Relaxed structures from a DFT study of Hf on Si's site at the 30° Shockley partial in Si (Fd-3m)

They can include metastable forms and reference structures, such as a clean host or a free molecule. Learned potentials proposed many of the starting structures, and made any amorphous part.

The defect in the dipole's cell (HfSi575, charge +2), relaxed in r2SCAN:
576
Lattice="20.5541 -18.8822 0.9265 19.5229 18.8822 -0.7957 0 0 15.3992" pbc="T T T"
Si 11.989 9.044 -0.315
Si 27.571 9.812 -0.277
Si 25.379 6.676 -0.17
Si 25.359 9.024 -0.186
Si 14.227 9.826 -0.209
Si 14.255 12.198 -0.194
Si 16.546 3.535 -0.078
Si 23.218 3.533 -0.056
Si 16.494 5.894 -0.149
Si 23.168 5.887 -0.119
Si 18.72 6.67 -0.121
Si 18.703 9.029 -0.142
Si 20.927 9.81 -0.139
Si 20.939 12.168 -0.115
Si 16.5 12.96 -0.125
Si 23.158 12.954 -0.142
Si 16.566 15.319 -0.051
Si 23.197 15.311 -0.076
Si 21.01 2.743 -0.034
Si 18.807 16.111 -0.029
Si 12.378 -0.41 0.142
Si 18.913 -0.398 0.09
Si 25.505 -0.414 0.117
Si 14.55 0.392 0.074
Si 21.121 0.388 0.077
Si 19.044 -2.754 0.19
Si 27.641 0.472 0.178
Si 12.422 -2.779 0.266
Si 25.745 -2.757 0.283
Si 28.084 -6.659 0.421
Si 10.289 -6.04 0.428
Si 10.284 -3.73 0.431
Si 8.05 -6.735 0.545
Si 30.317 -5.835 0.528
Si 30.326 -3.449 0.493
Si 5.881 -2.769 0.66
Si 32.592 -2.705 0.835
Si 5.961 -0.388 0.834
Si 3.797 0.416 0.924
Si 39.559 -0.404 1.049
Si 37.365 0.4 1.096
Si 4.066 2.77 1.156
Si 6.333 3.536 1.238
Si 32.799 -0.366 1.255
Si 6.377 5.901 1.32
Si 33.096 3.594 1.41
Si 33.123 5.933 1.464
Si 8.625 6.653 1.523
Si 30.879 2.86 1.603
Si 28.709 6.676 1.576
Si 28.691 9.024 1.612
Si 10.873 9.845 1.588
Si 9.188 -0.623 1.711
Si 10.948 2.699 1.682
Si 13.131 5.889 1.683
Si 15.353 9.039 1.73
Si 24.25 9.805 1.746
Si 13.17 3.523 1.766
Si 26.53 3.569 1.819
Si 19.836 5.885 1.815
Si 26.495 5.913 1.752
Si 15.362 6.675 1.758
Si 22.054 6.668 1.805
Si 22.034 9.022 1.785
Si 17.587 9.812 1.779
Si 17.608 12.173 1.802
Si 24.253 12.154 1.767
Si 19.837 12.956 1.818
Si 17.672 2.747 1.871
Si 24.336 2.751 1.874
Si 19.89 3.529 1.88
Si 19.896 15.314 1.889
Si 22.119 16.111 1.871
Si 15.594 -0.399 2.047
Si 22.225 -0.402 2.022
Si 28.807 -0.379 2.046
Si 11.246 0.372 2.038
Si 17.801 0.392 2.014
Si 24.411 0.396 2.017
Si 17.956 -16.115 2.078
Si 20.182 -15.318 2.064
Si 20.236 -12.961 2.146
Si 20.171 -3.538 2.125
Si 15.723 -2.756 2.133
Si 22.388 -2.755 2.139
Si 15.812 -12.169 2.194
Si 22.466 -12.178 2.166
Si 15.816 -9.818 2.226
Si 22.483 -9.818 2.2
Si 18.032 -9.033 2.192
Si 18.009 -6.677 2.183
Si 24.702 -6.678 2.235
Si 13.568 -5.914 2.239
Si 20.226 -5.894 2.178
Si 13.524 -3.558 2.192
Si 26.892 -3.53 2.248
Si 11.387 -9.083 2.334
Si 24.715 -9.04 2.251
Si 26.933 -5.892 2.318
Si 9.172 -2.883 2.321
Si 29.113 -2.709 2.343
Si 30.879 0.618 2.268
Si 29.199 -9.847 2.41
Si 11.373 -6.741 2.362
Si 31.45 -6.656 2.478
Si 6.944 -5.957 2.487
Si 6.963 -3.617 2.536
Si 33.699 -5.902 2.655
Si 33.752 -3.539 2.73
Si 7.26 0.37 2.689
Si 36.018 -2.771 2.804
Si 2.734 -0.402 2.84
Si 0.547 0.404 2.886
Si 36.295 -0.416 3.01
Si 34.126 0.387 3.086
Si 7.478 2.711 3.148
Si 34.195 2.764 3.284
Si 32.025 6.71 3.41
Si 9.746 3.438 3.538
Si 29.792 3.713 3.512
Si 9.75 5.83 3.481
Si 29.784 6.02 3.53
Si 11.99 9.037 3.54
Si 11.984 6.655 3.584
Si 14.23 9.814 3.646
Si 27.584 9.803 3.564
Si 14.312 2.742 3.734
Si 27.649 2.781 3.735
Si 16.488 5.891 3.702
Si 23.174 5.891 3.731
Si 18.716 6.669 3.731
Si 25.383 6.69 3.68
Si 18.703 9.028 3.708
Si 25.363 9.037 3.663
Si 20.927 9.811 3.712
Si 14.257 12.182 3.664
Si 20.945 12.17 3.734
Si 16.498 12.954 3.728
Si 23.168 12.955 3.707
Si 21.016 2.748 3.817
Si 16.538 3.531 3.775
Si 23.225 3.536 3.794
Si 16.559 15.313 3.803
Si 23.221 15.314 3.771
Si 18.797 16.109 3.823
Si 18.937 -0.394 3.943
Si 21.134 0.394 3.939
Si 27.688 0.417 3.93
Si 21.278 -16.11 3.984
Si 16.879 -15.316 4.026
Si 23.519 -15.316 4.012
Si 19.054 -2.749 4.041
Si 12.226 -0.427 4.048
Si 25.517 -0.396 3.96
Si 14.439 0.389 3.956
Si 16.915 -12.959 4.103
Si 23.577 -12.957 4.094
Si 19.134 -12.172 4.08
Si 19.143 -9.814 4.115
Si 21.367 -9.033 4.122
Si 21.347 -6.675 4.112
Si 16.9 -5.894 4.109
Si 23.573 -5.896 4.144
Si 16.845 -3.54 4.06
Si 23.52 -3.539 4.086
Si 12.415 -2.775 4.122
Si 25.739 -2.743 4.135
Si 25.818 -12.182 4.162
Si 12.506 -9.84 4.237
Si 25.842 -9.815 4.189
Si 14.711 -9.034 4.16
Si 14.69 -6.683 4.155
Si 28.082 -9.035 4.308
Si 28.091 -6.656 4.265
Si 10.246 -5.92 4.283
Si 10.225 -3.558 4.293
Si 30.346 -3.448 4.317
Si 8.047 -6.731 4.392
Si 30.328 -5.835 4.365
Si 5.924 -2.791 4.504
Si 32.636 -2.733 4.646
Si 6.141 -0.428 4.626
Si 3.934 0.397 4.732
Si 30.949 0.614 4.729
Si 39.525 -0.406 4.924
Si 33.009 -0.404 4.981
Si 37.341 0.4 4.976
Si 4.085 2.761 4.996
Si 6.347 3.526 5.072
Si 33.139 3.614 5.231
Si 6.385 5.895 5.162
Si 30.935 2.874 5.347
Si 33.14 5.95 5.312
Si 8.63 6.653 5.368
Si 10.871 9.853 5.439
Si 10.919 2.684 5.548
Si 13.122 5.877 5.54
Si 28.691 6.736 5.488
Si 28.684 9.067 5.492
Si 13.154 3.507 5.623
Si 26.494 5.915 5.6
Si 15.356 6.666 5.613
Si 15.352 9.031 5.584
Si 22.034 9.023 5.635
Si 17.586 9.808 5.63
Si 24.25 9.805 5.598
Si 24.249 12.153 5.623
Si 17.677 2.751 5.719
Si 24.34 2.754 5.728
Si 19.893 3.532 5.729
Si 26.535 3.564 5.652
Si 19.838 5.888 5.665
Si 22.056 6.669 5.654
Si 17.611 12.168 5.651
Si 19.841 12.955 5.666
Si 19.901 15.313 5.734
Si 22.127 16.113 5.711
Si 29.015 -0.343 5.755
Si 17.821 0.397 5.847
Si 17.962 -16.114 5.937
Si 20.186 -15.314 5.921
Si 15.626 -0.397 5.859
Si 22.246 -0.396 5.886
Si 24.444 0.401 5.875
Si 20.239 -12.955 5.999
Si 15.827 -12.155 6.041
Si 22.467 -12.169 6.019
Si 18.039 -9.025 6.045
Si 18.013 -6.67 6.038
Si 20.231 -5.888 6.031
Si 13.532 -3.556 6.042
Si 20.175 -3.532 5.98
Si 15.729 -2.753 5.976
Si 22.393 -2.749 5.993
Si 11.091 0.351 5.988
Si 15.823 -9.806 6.077
Si 22.488 -9.808 6.051
Si 24.721 -9.028 6.102
Si 24.715 -6.664 6.082
Si 13.575 -5.909 6.084
Si 26.922 -3.504 6.088
Si 11.388 -9.069 6.166
Si 11.378 -6.732 6.167
Si 26.95 -5.872 6.161
Si 29.157 -2.679 6.166
Si 29.2 -9.845 6.258
Si 31.445 -6.645 6.329
Si 6.941 -5.966 6.345
Si 9.147 -2.875 6.3
Si 6.947 -3.626 6.417
Si 33.698 -5.903 6.507
Si 33.75 -3.542 6.577
Si 2.791 -0.401 6.642
Si 7.096 0.399 6.642
Si 36.01 -2.768 6.657
Si 0.599 0.404 6.702
Si 36.227 -0.407 6.88
Si 34.046 0.418 6.938
Si 9.143 -0.622 6.956
Si 7.448 2.73 7.018
Si 34.174 2.78 7.137
Si 29.853 3.591 7.335
Si 9.743 5.838 7.335
Si 32.033 6.719 7.259
Si 9.731 3.448 7.395
Si 29.824 5.935 7.367
Si 11.979 6.661 7.436
Si 11.988 9.044 7.39
Si 27.572 9.814 7.436
Si 25.38 6.68 7.53
Si 25.36 9.027 7.514
Si 14.23 9.818 7.498
Si 14.259 12.186 7.514
Si 14.325 2.742 7.581
Si 27.667 2.81 7.573
Si 16.544 3.537 7.624
Si 23.223 3.534 7.644
Si 16.493 5.895 7.553
Si 23.17 5.888 7.582
Si 18.719 6.672 7.582
Si 18.703 9.031 7.561
Si 20.927 9.811 7.563
Si 20.939 12.169 7.588
Si 16.502 12.956 7.575
Si 23.158 12.955 7.56
Si 16.565 15.315 7.649
Si 23.196 15.312 7.627
Si 27.857 0.47 7.668
Si 21.015 2.746 7.667
Si 18.806 16.111 7.669
Si 21.292 -16.11 7.83
Si 12.375 -0.41 7.844
Si 18.921 -0.392 7.801
Si 25.651 -0.378 7.776
Si 14.545 0.393 7.777
Si 21.132 0.392 7.794
Si 16.869 -15.315 7.878
Si 23.53 -15.318 7.853
Si 23.583 -12.957 7.94
Si 19.135 -12.17 7.932
Si 16.84 -3.534 7.911
Si 23.542 -3.524 7.934
Si 19.049 -2.747 7.892
Si 16.914 -12.957 7.955
Si 25.824 -12.185 8.008
Si 19.149 -9.811 7.966
Si 25.846 -9.815 8.036
Si 14.709 -9.033 8.012
Si 21.373 -9.026 7.973
Si 14.683 -6.682 8.008
Si 21.358 -6.667 7.961
Si 16.894 -5.89 7.961
Si 23.586 -5.883 7.992
Si 12.422 -2.779 7.967
Si 25.772 -2.729 7.978
Si 12.495 -9.818 8.088
Si 28.09 -6.649 8.113
Si 10.289 -6.04 8.132
Si 10.283 -3.73 8.133
Si 28.084 -9.031 8.156
Si 30.32 -5.816 8.217
Si 30.344 -3.421 8.165
Si 8.05 -6.734 8.251
Si 5.881 -2.772 8.361
Si 32.623 -2.726 8.488
Si 5.958 -0.39 8.538
Si 3.793 0.416 8.63
Si 39.575 -0.405 8.748
Si 32.913 -0.393 8.814
Si 37.387 0.398 8.791
Si 4.066 2.77 8.857
Si 6.333 3.538 8.939
Si 6.377 5.903 9.02
Si 33.126 3.607 9.1
Si 33.14 5.944 9.163
Si 8.625 6.657 9.223
Si 30.902 2.919 9.29
Si 28.713 6.689 9.323
Si 28.692 9.033 9.334
Si 10.87 9.859 9.29
Si 9.186 -0.624 9.412
Si 10.947 2.699 9.382
Si 13.131 5.888 9.385
Si 26.503 5.908 9.443
Si 15.353 9.04 9.437
Si 24.251 9.804 9.448
Si 13.169 3.523 9.467
Si 26.542 3.56 9.504
Si 19.837 5.886 9.515
Si 15.361 6.676 9.463
Si 22.055 6.668 9.506
Si 22.035 9.022 9.486
Si 17.586 9.815 9.482
Si 17.606 12.176 9.506
Si 24.253 12.153 9.469
Si 19.835 12.958 9.52
Si 17.674 2.748 9.571
Si 24.35 2.751 9.57
Si 19.892 3.53 9.579
Si 19.889 15.317 9.593
Si 22.115 16.112 9.573
Si 15.593 -0.399 9.749
Si 22.3 -0.392 9.713
Si 28.888 -0.308 9.674
Si 11.243 0.372 9.74
Si 17.799 0.393 9.716
Si 24.519 0.4 9.697
Si 31.053 0.664 9.697
Si 17.966 -16.116 9.782
Si 20.189 -15.316 9.766
Si 20.241 -12.958 9.849
Si 20.181 -3.53 9.824
Si 15.723 -2.755 9.834
Si 22.401 -2.746 9.837
Si 15.825 -12.158 9.894
Si 22.471 -12.171 9.867
Si 15.824 -9.809 9.926
Si 22.49 -9.809 9.901
Si 18.039 -9.025 9.893
Si 18.017 -6.67 9.883
Si 24.716 -6.66 9.933
Si 13.569 -5.912 9.943
Si 20.235 -5.886 9.877
Si 13.525 -3.556 9.894
Si 11.389 -9.078 10.046
Si 24.724 -9.026 9.951
Si 26.951 -5.867 10.012
Si 26.912 -3.498 9.953
Si 9.171 -2.884 10.023
Si 29.141 -2.651 10.023
Si 29.199 -9.84 10.109
Si 11.374 -6.737 10.068
Si 31.45 -6.632 10.171
Si 6.944 -5.959 10.193
Si 6.963 -3.619 10.239
Si 33.701 -5.889 10.356
Si 33.745 -3.523 10.414
Si 7.258 0.371 10.389
Si 36.017 -2.761 10.5
Si 2.724 -0.401 10.548
Si 0.533 0.404 10.598
Si 36.304 -0.41 10.7
Si 34.123 0.371 10.735
Si 7.477 2.712 10.847
Si 34.179 2.743 10.99
Si 32.026 6.687 11.115
Si 9.746 3.44 11.238
Si 9.75 5.833 11.18
Si 29.806 5.945 11.249
Si 11.989 9.043 11.238
Si 29.844 3.616 11.279
Si 11.984 6.659 11.283
Si 14.226 9.827 11.35
Si 27.585 9.8 11.281
Si 14.313 2.741 11.433
Si 27.655 2.813 11.43
Si 16.489 5.89 11.403
Si 23.178 5.887 11.428
Si 18.716 6.669 11.431
Si 25.39 6.679 11.377
Si 18.703 9.029 11.409
Si 25.366 9.028 11.362
Si 20.927 9.811 11.412
Si 14.249 12.2 11.37
Si 20.944 12.171 11.435
Si 16.493 12.963 11.431
Si 23.167 12.955 11.407
Si 21.022 2.746 11.513
Si 16.538 3.53 11.474
Si 23.23 3.532 11.489
Si 16.545 15.324 11.508
Si 23.219 15.314 11.471
Si 18.785 16.113 11.527
Si 18.952 -0.395 11.63
Si 21.158 0.391 11.617
Si 21.278 -16.11 11.688
Si 16.864 -15.327 11.724
Si 23.519 -15.315 11.713
Si 19.054 -2.751 11.737
Si 12.224 -0.428 11.748
Si 25.62 -0.39 11.665
Si 14.437 0.389 11.655
Si 27.8 0.472 11.663
Si 16.909 -12.971 11.805
Si 23.578 -12.954 11.795
Si 19.129 -12.177 11.781
Si 19.142 -9.818 11.815
Si 21.367 -9.032 11.822
Si 21.351 -6.672 11.811
Si 16.899 -5.898 11.809
Si 23.579 -5.891 11.844
Si 16.846 -3.542 11.758
Si 23.527 -3.531 11.785
Si 12.414 -2.775 11.823
Si 25.753 -2.74 11.841
Si 25.82 -12.177 11.862
Si 12.507 -9.858 11.941
Si 25.846 -9.807 11.889
Si 14.708 -9.044 11.862
Si 14.69 -6.691 11.856
Si 28.088 -9.025 12.007
Si 28.088 -6.638 11.966
Si 10.246 -5.92 11.987
Si 10.224 -3.558 11.995
Hf 30.511 -0.525 11.966
Si 8.047 -6.733 12.101
Si 30.329 -5.817 12.067
Si 30.355 -3.4 12.062
Si 5.922 -2.789 12.204
Si 32.681 -2.654 12.339
Si 6.138 -0.426 12.327
Si 3.931 0.398 12.434
Si 39.49 -0.401 12.638
Si 32.997 -0.272 12.677
Si 37.292 0.403 12.696
Si 4.086 2.762 12.697
Si 6.347 3.528 12.772
Si 32.982 3.452 12.917
Si 6.386 5.897 12.861
Si 30.858 2.34 12.967
Si 33.086 5.829 13.007
Si 8.63 6.656 13.067
Si 10.871 9.86 13.133
Si 10.92 2.686 13.246
Si 13.122 5.878 13.236
Si 28.71 6.688 13.195
Si 28.691 9.031 13.196
Si 13.155 3.508 13.32
Si 26.496 5.905 13.301
Si 15.356 6.668 13.311
Si 15.351 9.034 13.282
Si 22.034 9.021 13.333
Si 17.585 9.81 13.328
Si 24.25 9.801 13.296
Si 24.249 12.15 13.322
Si 17.679 2.748 13.416
Si 24.336 2.751 13.427
Si 19.895 3.53 13.425
Si 26.53 3.556 13.362
Si 19.84 5.886 13.362
Si 22.057 6.666 13.35
Si 17.609 12.172 13.35
Si 19.839 12.957 13.365
Si 19.897 15.316 13.432
Si 22.124 16.113 13.41
Si 17.825 0.394 13.534
Si 17.948 -16.112 13.64
Si 20.176 -15.317 13.622
Si 15.628 -0.399 13.553
Si 22.251 -0.402 13.565
Si 24.452 0.397 13.553
Si 20.234 -12.959 13.7
Si 15.777 -12.219 13.74
Si 22.463 -12.173 13.719
Si 18.018 -9.052 13.743
Si 18.002 -6.69 13.736
Si 20.222 -5.901 13.729
Si 13.531 -3.56 13.741
Si 20.168 -3.542 13.676
Si 15.728 -2.756 13.674
Si 22.386 -2.757 13.689
Si 11.092 0.353 13.687
Si 15.799 -9.853 13.775
Si 22.484 -9.813 13.751
Si 24.717 -9.033 13.802
Si 24.708 -6.671 13.784
Si 13.573 -5.916 13.783
Si 26.911 -3.519 13.788
Si 28.897 -0.256 13.827
Si 11.387 -9.082 13.866
Si 11.377 -6.742 13.866
Si 26.941 -5.883 13.869
Si 29.121 -2.65 13.939
Si 29.201 -9.841 13.958
Si 31.445 -6.631 14.033
Si 6.938 -5.961 14.045
Si 9.146 -2.873 13.999
Si 6.946 -3.622 14.117
Si 33.686 -5.86 14.206
Si 33.727 -3.48 14.307
Si 2.783 -0.399 14.341
Si 7.099 0.401 14.339
Si 35.998 -2.751 14.369
Si 0.587 0.404 14.404
Si 36.153 -0.392 14.611
Si 9.146 -0.62 14.654
Si 33.943 0.432 14.728
Si 7.45 2.731 14.717
Si 34.135 2.787 14.834
Si 32.011 6.669 14.946
Si 29.883 3.41 14.952
Si 9.744 5.839 15.033
Si 9.732 3.449 15.093
Si 29.831 5.803 15.052
Si 11.98 6.661 15.131
Si 14.326 2.741 15.279
Si 27.646 2.804 15.296
Si 21.288 -16.111 15.529
Si 16.842 -15.322 15.577
Si 23.527 -15.319 15.552
Si 23.581 -12.959 15.638
Si 19.123 -12.179 15.63
Si 16.835 -3.542 15.609
Si 23.52 -3.544 15.631
Si 16.901 -12.967 15.654
Si 25.823 -12.189 15.707
Si 19.139 -9.821 15.664
Si 25.843 -9.82 15.736
Si 14.696 -9.056 15.708
Si 21.363 -9.037 15.672
Si 14.676 -6.699 15.705
Si 21.346 -6.679 15.66
Si 16.887 -5.901 15.659
Si 23.571 -5.9 15.694
Si 12.485 -9.857 15.781
Si 28.081 -9.038 15.858
